First-principles data

HfBr<sub>4</sub> on Mo(110) precovered with 0.5 ML O in threefold hollow sites, (2×1) cell, coverage 0.89 × 10¹⁴ cm⁻², molecular state / rev-vdW-DF2 (remark: partly dissociated, with a bond stretched by over 18%) / shortest Hf(adsorbate)-O(surface) bond length 2.03 Å
HfCl4 adsorbed on α-cristobalite SiO2(101) with 4.9 single silanols per nm², coverage 0.61 per nm², intact / r2SCAN+rVV10 / shortest Hf(adsorbate)-O(surface) bond length 2.29 Å / smallest H-acceptor separation among surface-donated O-H···Cl hydrogen bonds 2.44 Å / maximum change in Hf–Cl bond length upon adsorption 0.110 Å
HfCp2Cl2 adsorbed on amorphous Al2O3 with 7.2 OH per nm², coverage 0.90 × 10¹⁴ cm⁻², molecular state / r2SCAN+rVV10 (remark: one small patch, and a learned potential made the glass; the surface is metastable, as it has a lower form) / shortest Hf(adsorbate)-O(surface) bond length 2.14 Å / smallest H-acceptor separation among surface-donated O-H···Cl hydrogen bonds 2.12 Å / maximum change in Hf–Cl bond length upon adsorption 0.284 Å / maximum change in Hf–C bond length upon adsorption 0.052 Å / maximum change in C–C bond length upon adsorption -0.015 Å
Hf(OtBu)4 adsorbed on TiN(111), with a full layer of O in the places of the next N, and H on one O in three, coverage 0.62 × 10¹⁴ cm⁻², molecular state / rev-vdW-DF2 (remark: an idealized termination; at best metastable, as a reacted form is lower in r2SCAN+rVV10) / shortest Hf(adsorbate)-O(surface) bond length 2.36 Å
Hf(NEtMe)4 adsorbed on bare α-MoO3(010), coverage 0.77 × 10¹⁴ cm⁻², molecular state / r2SCAN+rVV10 (remark: the gap nearly closes, so it's sensitive to the cell and method) / shortest Hf(adsorbate)-O(surface) bond length 2.25 Å / maximum change in Hf–N bond length upon adsorption 0.114 Å / maximum change in C–H bond length upon adsorption -0.014 Å / maximum change in C–N bond length upon adsorption 0.012 Å